Calculated properties

crystal	case	method	remark	change in ionisation energy from the bare film (from the bulk band edge, mean of both faces) [eV]
a free-standing (110) film of 6 cation layers cut from tetragonal (P42/nmc) HfO2	indexed on a 3.6 × 3.6 × 5.2 Å cell, with 4 H2O taken up on each face per 26 Å² cell	one-shot HSE06 on r²SCAN+rVV10 orbitals and geometries	not checked against measurements; some molecules are loosely bound and turn easily; the bare film was held to its symmetry; sensitive to the arrangement of H	-1.69